DFT results

Al at the As position (next to 6 Cr and 3 Ti) in hexagonal TiCrAs (space group P-62m) (sublattice concentration 1/9) was studied in LDA (remark: doubtful), where its net spin magnetization integrated over the cell equals 0.000 μB.

A neutral Ga vacancy (8-fold site) in tetragonal Sr2MgPt4Ga3 (space group P-4m2) (periodic cell with 40 atoms) was studied in WC, where its N(E) within ~0.4 eV of EF equals 0.428 states/eV per atom.

Within GGA-PBEsol, monoclinic La4SbTe3 (space group C2/m) is found to have an atomic volume of 32.9 Å³ per atom.

Bi substituting for Si in orthorhombic SiS2 (space group Ibam) (1 in 16) was studied in DSH, where its calculated maximum gap around the Fermi energy equals 2.364 eV, its calculated electronic gap between occupied and empty levels equals 2.114 eV, its net spin magnetization integrated over the cell equals 1 μB and its maximum site-projected spin moment equals 0.311 μB.

Bi substituting for Al (site 1 of 7) in MoAl4 (space group Cm) (8.33% Bi) was studied in r²SCAN, where its N(E) within ~0.4 eV of EF equals 0.294 states/eV per atom.

Within PBEsol+DMFT, Se at the P position in orthorhombic MnFe4B2P (space group Fmmm) (sublattice concentration 1/4) is found to have a largest screened d-shell local moment in the paramagnetic phase of 1.792 μB and a maximum instantaneous local moment of a d shell of 2.503 μB.

HfPt2 (space group I4/mmm) was studied in r²SCAN, where its formation energy from the elements equals -1.11 eV per atom.

Within HSE, the (001) surface of TiV5W6 (space group Immm) (6.5 Å film) is found to have a calculated bandgap energy of 0.00 eV.

Within HSE, Ga substituting for In in ZrRhNiIn (space group F-43m) (1 in 8) (remark: doubtful: it includes the strain energy of another functional's geometry) is found to have a substitution energy E_sub of -0.37 eV.

Within r2SCAN+D3(BJ), Ga6Te4SeS (space group Cm) is found to have a mean spacing of neighbouring layers of 7.491 Å.

Within HISS, orthorhombic Ti3SiC (space group Pnma) is found to have a N(E) within ~0.4 eV of EF of 0.401 states/eV per atom.

NiPtO3 (space group R-3) was studied in GGA-PBEsol (remark: not the ground state), where its maximum site-projected spin moment equals 1.470 μB.

orthorhombic CoAgAl2 (space group Cmme) was studied in r2SCAN+rVV10, where its N(E) within ~0.4 eV of EF equals 0.169 states/eV per atom.

Within r2SCAN+rVV10, Sb at the Te position (next to 3 W) in orthorhombic WMoSe2Te2 (space group Pmm2) (sublattice concentration 1/8) is found to have a calculated maximum gap around the Fermi energy of 0.660 eV and a calculated electronic gap between occupied and empty levels of 0.000 eV.

Within HSE, Y substituting for Sr in SrPdIn4 (space group P21/m) (1 in 4) is found to have a substitution energy E_sub of -0.21 eV.

Within OFR2, hexagonal V4AlC2P(11-20) surface (space group P-6m2) (thickness t = 7.4 Å) is found to have a WF of 3.98 eV.